r²SCAN+rVV10 gives cation-codoped polar orthorhombic ZrO2 containing Gd (12.5% of cation sites) and Ta (12.5% of cation sites) (fully relaxed, single Zr24Gd4Ta4O64 SQS) an ε_r^S (static, mean) of 26.8, a static dielectric constant for E ∥ a (long axis), clamped cell of 22.3, an ε_22(0), electronic plus ionic, at fixed strain of 29.0 and a static dielectric constant along the polar c axis at fixed strain of 29.2. r²SCAN+rVV10 with PBEsol's Born charges and ε∞ gives the rutile polymorph of TiO2 (coherent (100) epilayer on WO2 substrate, SG C2, ideal rutile crystal axes, single domain, 0 K, const. strain) (remark: this method missed its lab check; one mode may be slightly unstable; undoped rutile TiO2 comes out much too soft) an average static dielectric constant of 98.4, an out-of-plane ε(0) of 66.5, a static dielectric constant along a of 66.5, a static dielectric constant along b of 102 and a static k value in the c direction of 126.